Calculated properties

When argon at an interstitial site in AlGa7As8 (F-43m, #216) (an ordered alloy) is calculated with r2SCAN with HSE06 band edges (remark: a lower state may be missing), the stable dopant charge state q (the only one) is 0.00 e.
When the reaction Ti(N(CH3)2)4* → Ti(CH3NCH2)(N(CH3)2)3* + H* on Si-terminated C54-TiSi2(111) precovered with 3.9 N(CH3)2 per nm² (1.82 nm² cell) is calculated with harmonic transition-state theory on rev-vdW-DF2 (remark: this method missed its lab check on clean surfaces' barriers; the search may have missed a lower arrangement of the layer; may be too fast, as any rise to the separated fragments isn't counted), the 200 °C forward rate constant, log10(k/s⁻¹) is -3.5, the 300 °C forward rate constant, log10(k/s⁻¹) is -0.7, the 400 °C forward rate constant, log10(k/s⁻¹) is 1.2 and the decadic logarithm of the reactive sticking coefficient at 300 °C in the absence of blocking by the layer is -14.4.
We ran DD-r2SCAN on a cobalt dopant on an yttrium site in C-type yttria (on the Y site with 6 O neighbours at a mean 2.28 Å, net spin 4 μB at charge 0 and 3 μB at charge -1) and found that its ε(0/-) − Ev is 2.68 eV and its Ec − ε(0/-) is 4.14 eV.
When the etch step (*Ge)2(*GeH)Si(OH) + HCl(g) → (*Ge)(*GeH)SiCl(OH) + *GeH (HCl breaking the Si-Ge back bond) on Si0.5Ge0.5(100), with OH on each dimer's Si and H on its Ge, on alternate sides of the row (at the Si that starts bonded to O at 1.66, Ge at 2.38, Ge at 2.39 and Ge at 2.46 Å, whose 2.39 Å bond breaks, 1.22 nm² cell) is calculated with r2SCAN+rVV10 (remark: not checked against measurements; one random arrangement of the alloy), the pre-reaction adsorption energy (negative = favorable) is -0.50 eV and the reaction energy from separated reactants to product is -0.48 eV.
When Hf at the coincidence interface of Ru(0001) with β-Si3N4(0001) (one solute atom per 1.58 nm², matched at 25:3 surface cells, rotated by 30°, Si3N4 strained by 2.6% and 2.6%) is calculated with r2SCAN meta-GGA (remark: not checked against measurements; an idealized interface, with no sites tried inside the Si3N4; the fracture surfaces are metastable), the free-surface segregation energy of a substitutional solute in ruthenium, segregated to the Ru fracture surface (negative if bound) is -1.25 eV.
We ran r2SCAN on r2SCAN+rVV10 geometries on a C atom (bonded to 2 O and C) of intact adsorbed EtCOOH on hydroxylated monoclinic ZrO2(-111), with 4.5 bridging OH per nm² (coverage 0.75 per nm²) (remark: at best metastable, as a reacted form is lower; a bond of the surface opens) and found that its Q_Bader of C (ground state) is 1.64 e.
We ran r2SCAN molecular dynamics on the recoil ejection of Cl from the surface of Cl/Cu(111) at a coverage of 18.2 atoms/nm² (kick along the outward normal to the Cl atom, which has 2 Cl-Cu bonds to the surface and is outermost, 0.66 nm² cell at 0 K, one trajectory after a recoil of 4.337 eV) and found that its peak retarding force on the recoiling chlorine atom is 2.20 eV/Å, its height gained by the chlorine atom at the force maximum is 0.77 Å, its polar emission angle as the Cl comes clear of the surface is 19 °, its parallel kinetic energy E∥ of Cl on clearing the surface is 0.08 eV, its total kinetic energy of the slab atoms at the moment the Cl comes clear is 0.50 eV and its largest displacement of any substrate atom when the chlorine atom breaks free of the surface is 0.52 Å.
When a surface N atom (bonded to 3 Ti, and to Al of the adsorbate; level with the adsorbate-free surface's top heavy atom) beside intact adsorbed AlMe2Cl on fully NH-covered TiN(111), with NH on the N sites that continue the bulk lattice (coverage 1.08 per nm²) is calculated with r2SCAN ΔSCF on r2SCAN+rVV10 geometries (remark: its lab check passed, but had no case like this; an idealized termination; a bond of the surface opens), the N 1s core-level binding energy relative to EF (calibrated against one experimental peak) is 395.89 eV, the N 1s relative binding energy (substrate line set to zero) is -1.33 eV, the initial-state component of the N 1s binding energy shift with respect to the substrate line is -1.42 eV and the screening component of the substrate-referenced nitrogen 1s binding-energy shift is 0.09 eV.
When a single indium atom on the (111) face of platinum is calculated with RPBE (remark: the same calculation in r2SCAN+rVV10 missed its lab check on barriers), the lowest-barrier direction's hop activation energy is 0.072 eV.
We ran HSE06 hybrid DFT on a Si vacancy with added H near the interface of amorphous SiO2 on amorphous InGaZnO4 (1.8 Å into the amorphous SiO2 from interface 1) (remark: one site in one model; the passivant doesn't stay bonded at the defect; its depth differs with its charge) and found that its total spin moment in charge state +3 is 2 μB, its d_min of the H atom (bond to O, q = +3) is 0.995 Å, its partial charge of the hydrogen atom from intrinsic atomic orbitals, charge state +3 is 0.36 e and its Hirshfeld spin moment of the O atom carrying the most spin, charge state +3 is 1.00 μB.
We ran r2SCAN+rVV10 on a free-standing (100) ZnO slab (bct, P42/mnm) comprising 6 cation layers (indexed on a 5.5 × 5.5 × 3.3 Å cell, 2×1 cell, with 2 HF taken up on each face per 36 Å² cell) (remark: not checked against measurements; sensitive to the arrangement of H) and found that its magnitude of the vacuum-level step across the film is 0.00 eV and its ΔIP vs. bare film (bulk VBM reference, mean of both surfaces) is 1.01 eV.
We ran one-shot HSE06 on r2SCAN+rVV10 orbitals and geometries on an isolated slab with 8 metal-atom layers built from bulk ferroelectric Pca21 Hf0.5Zr0.5O2 in the (011) orientation (polar axis c, Hf and Zr in alternate planes, 1×2 cell, with 1 × (OH⁻ added on the positive face and H⁺ added on the negative face) per 75 Å² cell) (remark: not checked against measurements; sensitive to the arrangement of H; the k-mesh can miss a band edge) and found that its ionisation potential at the negatively polarised face is 6.62 eV and its electron affinity of the negative polar surface is 2.08 eV.
We ran harmonic transition-state theory on r2SCAN+rVV10//rev-vdW-DF2 on the surface step Al(C2H5)2* + CuI* → Al(C2H5)2I* + Cu* on the Al/Cu-terminated (101) surface of θ-CuAl2 (remark: the same calculation in rev-vdW-DF2 missed its lab check on barriers) and found that its log10 k_fwd (s⁻¹ per site, unit coverages) at 200 °C is 10.6, its log10 k_fwd (s⁻¹ per site, unit coverages) at 300 °C is 10.7 and its log10 k_fwd (s⁻¹ per site, unit coverages) at 400 °C is 10.9.
We ran r2SCAN meta-GGA on an O vacancy near the interface of amorphous SiO2 on β-Ga2O3(-201) (1.7 Å into the β-Ga2O3 from interface 1, total charge 0, reaction: the O vacancy + H2 → 2 H on its cations) (remark: one path at one site in one model; not checked against measurements) and found that its reverse activation energy is 1.95 eV.
We ran G0W0@ωB97X-D3(BJ)//ωB97X-D3(BJ) on gaseous AlMe(SH) (name: methyl(sulfanyl)aluminium) (remark: not checked against measurements) and found that its BE of occupied level 1 (levels counted from the highest, degeneracies grouped) is 7.8 eV, its BE of occupied level 2 (levels counted from the highest, degeneracies grouped) is 10.0 eV, its BE of occupied level 3 (levels counted from the highest, degeneracies grouped) is 10.5 eV, its BE of occupied level 4 (levels counted from the highest, degeneracies grouped) is 11.0 eV, its BE of occupied level 5 (levels counted from the highest, degeneracies grouped) is 12.3 eV and its BE of occupied level 6 (levels counted from the highest, degeneracies grouped) is 12.9 eV.
We ran DD-PBE0 on interstitial F in non-crystalline Ga-Zn oxide of metal ratio Ga:Zn = 2:1 (at a site where it rests at charge -1 as a fluoride ion, with F bonded to Ga at 1.89 Å, Zn at 2.16 Å, Fermi level at the conduction band minimum, against ½F2) (remark: a learned potential made the glass; not checked against measurements; one site in one model) and found that its defect formation energy E^f[X^q] for q = -1 is -3.91 eV.